First-principles data

r²SCAN gives Sc6Mg2CN in No. 225 an unscreened free-carrier plasma energy ħω_p of 2.15 eV, an energy of the lowest plasmon mode of 13.04 eV, an αs (opaque sample) of 55 %, a visible light transmittance of a 10 nm film of 28 % and a mean interband ε″ (800–2500 nm) of 15.